DFT results

With HSE06, we obtain for the Ta_Zr–Vac_O pair in baddeleyite (ZrO2) (charge 0, spin 1/2, on the O site with 4 Zr at a mean 2.21 Å, about C1 symmetry, nucleus: Zr with 7 O at 2.05 to 2.27 Å, 3.42 Å from the atom with the most spin) (remark: hardly checked against measurements for such a metal; the isotropic part is numerically unsure by about 3 MHz; the isotropic part lacks core polarization) an isotropic hyperfine parameter a for zirconium-91 of -8.06 MHz.

With PBEsol on HSE06 geometries, we obtain for the Al_Hf–N_O pair in ordered Hf0.5Zr0.5O2 in Pc, No. 7 (polar orthorhombic phase, Hf and Zr in alternate (001) planes, charge +3, spin 1/2, on the O site with 2 Hf and 1 Zr at a mean 2.11 Å, about C1 symmetry, nucleus: Zr with 7 O at 2.09 to 2.28 Å, 3.19 Å from the atom with the most spin) (remark: the isotropic part is numerically unsure by about 3 MHz; the isotropic part lacks core polarization) an isotropic hyperfine parameter a for zirconium-91 of -11.5 MHz.